[r2SCAN + a Boltzmann size-effect model] ZrSi2-type LuGe2, Fuchs–Sondheimer p = 0, no grain-boundary scattering, averaged over orientations (remark: not checked against measurements; its bulk resistivity comes from a calculation that missed its lab check): square-wire resistivity at 295 K (5 nm wide) = 58.9 μΩ cm, square-wire resistivity at 295 K (10 nm wide) = 43.0 μΩ cm, square-wire resistivity at 295 K (20 nm wide) = 35.2 μΩ cm, square-wire resistivity at 295 K (50 nm wide) = 30.8 μΩ cm
[r2SCAN+rVV10//rev-vdW-DF2] net reaction Ru(PF3)5(gas) + 15 HCHO(gas) → Ru(solid) + 15 CO(gas) + 5 PH3(gas) + 15 HF(gas) (remark: this method missed its lab check, putting depositions too far uphill): electronic reaction energy = 17.41 eV, reaction free energy with each gas at 1 bar (200 °C) = 2.47 eV, reaction free energy with each gas at 1 bar (300 °C) = -0.30 eV, reaction free energy with each gas at 1 bar (400 °C) = -3.07 eV
[HSE06 ΔSCF on r2SCAN geometries] alpha-Al2O3 (space group No. 167), H in an interstitial position paired with an O monovacancy, charge -1, atom: Al with 1 H at 1.78 Å and 4 O at 1.92 to 2.14 Å, 1.4 Å from the defect (remark: such values missed their lab check, which had only other elements): core-level Al 2p binding-energy shift (relative to the perfect crystal) = -1.12 eV
[r2SCAN+rVV10] Pca2_1 HfO2 (001) slab in vacuum (6 cation layers), polar axis along c, under +3% biaxial strain, 1 OH⁻ adsorbed on the positive surface and 1 H⁺ on the negative surface per 28 Å² cell (remark: not checked against measurements; sensitive to the arrangement of H): vacuum level at the polarization's positive face minus that at its negative face = 0.53 eV
[r2SCAN+rVV10//rev-vdW-DF2] cyclo[CH2CH2CH2CH2CH2CH2CHCH] adsorbed on Rh(211) (remark: the same calculation in rev-vdW-DF2 missed its lab check on binding energies; the slab's lower magnetic state isn't used): harmonic free energy of adsorption at 10 Pa (200 °C) = -1.10 eV, harmonic free energy of adsorption at 10 Pa (300 °C) = -0.82 eV, harmonic free energy of adsorption at 10 Pa (400 °C) = -0.55 eV
[PBEsol ΔSCF on r2SCAN+rVV10 geometries] NH2/NH-terminated β-Si3N4(0001) with 6.0 NH2 nm⁻² and 6.0 NH nm⁻², Si atom (bonded to 4 Cl, and to N of the surface) of intact adsorbed SiCl4, at a coverage of 0.67/nm² (remark: its lab check passed, but had no case like this): core-level Si 2p3/2 binding energy (from the vacuum level of the adsorbate-free surface, calibrated to one measured line) = 107.10 eV, core-level Si 2p3/2 binding-energy shift (relative to the substrate's own line) = 2.55 eV
[ωB97M-V//ωB97X-D3(BJ)] the gas-phase reaction CH3C(O)OH + SiF(OSiH3)3 → HF + Si(OSiH3)3(OC(O)(CH3)), second reactant: a molecular model of a fluoride; surface modeled: silica: Eckart tunneling factor at the highest transition state (100 °C) = 1, Eckart tunneling factor at the highest transition state (200 °C) = 1, Eckart tunneling factor at the highest transition state (300 °C) = 1, Eckart tunneling factor at the highest transition state (400 °C) = 1
[LAK on r2SCAN geometries] InGaZnO4 in the amorphous state, Zn atom (bonded to 5 O; 3.94 Å from the defect) at an O vacancy (charge 0; the missing O was bonded to 2 In and 1 Zn; nearest metals In at 1.8 Å, In at 1.8 Å, Zn at 2.9 Å, Zn at 3.4 Å and Ga at 3.6 Å) (remark: such values missed their lab check; a learned potential made the glass): quadrupole coupling C_Q of ⁶⁷Zn = -18.7 MHz
[HSE06 ΔSCF on r2SCAN+rVV10 geometries] amorphous SiO2 after drying, with 1.4 free OH/nm² and exposed, strained Si centers, N atom (bonded to 2 C and Hf) of intact adsorbed HfCp(NMe2)3, at a coverage of 0.69/nm² (remark: not checked against measurements; one small patch, and a learned potential made the glass; the surface is metastable, as it has a lower form; partly dissociated, with a bond stretched by over 18%): core-level N 1s binding-energy shift (relative to N bonded to 2 C and Hf in gaseous HfCp(NMe2)3) = 1.63 eV
[LAK on r2SCAN geometries] amorphous oxide of Ga and Zn in the atomic ratio 1:2, Ga atom (neighbours O at 1.81, 1.84 and 1.99 Å; nearest metal Zn at 2.68 Å; 1.67 Å from the defect) with the most spin in its sphere at an O vacancy holding one H (charge 0; as H on metal; the missing O was bonded to 3 Ga; nearest metals Ga at 1.7 Å, Ga at 1.9 Å, Ga at 2.1 Å, Zn at 2.6 Å and Zn at 3.4 Å) (remark: not checked against measurements; a learned potential made the glass; it may ionize in a larger cell; the isotropic part lacks core polarization; this form is never the stable one in HSE06): isotropic ⁶⁹Ga hyperfine coupling = 2227 MHz, principal ⁶⁹Ga hyperfine value (smallest in size) = 2152 MHz, principal ⁶⁹Ga hyperfine value (middle in size) = 2156 MHz, principal ⁶⁹Ga hyperfine value (largest in size) = 2373 MHz
[r2SCAN-D4/SMD//B3LYP-D4] aqueous reaction of HF plus H3O⁺ with SiF3-OB(OH)2 (a cluster representing borosilicate glass) that breaks the Si-O bond, explicit solvation by 3 extra waters, 1 molar etchant in preassociated form, associative channel (remark: this method missed its lab check; a structure keeps a stray imaginary mode): Gibbs energy of the second transition state relative to the separated reactants (Si-O forms and H transfer, 25 °C) = 29.7 kJ/mol
[PBE0-D3(BJ) on r2SCAN+rVV10 geometries] organosilicate glass (SiCOH) with two methyl groups to three Si (modelled as Si27C18O45H54), reaction Si-CH3 + CH3OH → Si-OCH3 + CH4 of one molecule with one Si-CH3 bond, at one 1.83 Å bond picked for a low transition state, with the attacked Si bonded to 3 O and 1 C, and the leaving C to 3 H and 1 Si at angles of 111°, 111° and 111° to the bond (remark: barely checked against measurements; the glass is a bond-switching model; probably about 0.2 eV too low, to judge by coupled cluster on molecules): transition-state energy (relative to the free gas and the empty glass) = 1.59 eV, activation barrier (from the molecule's lowest state beside the bond) = 2.09 eV
[RPBE//rev-vdW-DF2] TiCl2* + H* → TiCl* + HCl* on the Si-terminated TiSi(210) surface (b < c < a) (remark: a stray imaginary mode, so a lower structure may lie near; no saddle was found on the path): energy of the proposed path's top above the separately adsorbed reactants = 2.36 eV
[r2SCAN] V_O with added S near the a-Al2O3/a-In3GaZn2O8 interface, d_int = 0.4 Å (in a-Al2O3, from interface #1) (remark: one site in one model; the same calculation in HSE06 missed its lab check): transition level above valence band of amorphous In3GaZn2O8 (+2/0) = 0.86 eV
[r2SCAN+rVV10] hydroxylated anatase TiO2(001), with 4.7 terminal OH per nm², etch step *Ti + *OH + HBr(g) → *Ti-Br + H2O(g) (HBr turning OH into H2O), 1.28 nm² cell (remark: not checked against measurements; a better way to the gas may need less): desorption energy of the gaseous product = 1.79 eV
[rev-vdW-DF2] surface-bound Mo(PF3)3 on silicon-terminated Mo3Si(110): shortest bond from adsorbate Mo to surface Si = 2.61 Å, shortest bond from adsorbate Mo to surface Mo = 2.73 Å, longest Mo-P bond length within the adsorbate = 2.33 Å, longest F-P bond length within the adsorbate = 1.63 Å